When Ni3InPbS2 [R-3m] is calculated with PBEsol, the room-temperature resistivity is 36.5 μΩ·cm.
When rhombohedral TiLi5B4 [R-3m] is calculated with r²SCAN, the room-temperature resistivity is 11.0 μΩ·cm.
We ran r²SCAN on tetragonal Y4PSe3 [I4/mmm] and found that its room-temperature resistivity is 22.8 μΩ·cm.
When tetragonal Ni2CaSi2 [I4/mmm] is calculated with PBEsol, the room-temperature resistivity is 12.5 μΩ·cm.